At the PBEsol level, Co2PdNi2 (space group R-3m) (at 20 GPa) shows a volume change of -7.258 %. According to PBEsol, MgInAlO4 (space group R3m) (at 1.5 GPa) has a volume change of -0.874 %.